DFT results

Compound  System  Method  Remark  Intensity-weighted ⟨ν̃_harm⟩ [1/cm]
α-cristobalite SiO2(101) with 4.9 single silanols per nm²  band of the skeletal bend at C bonded to O and Ru (mixed with the skeletal bend at Ru bonded to seven C and O; skeletal bend at CH bonded to two C and Ru; the highest in wavenumber of 3 such; 2 modes per cell) at the reacting site after the step O-H* + RuCpEt(CO)2 → O-Ru(C5H5)(CO)2* + C2H6, 1.6 nm² cell  rev-vdW-DF2  such values missed their lab check in r2SCAN+rVV10; the product may have lower forms  559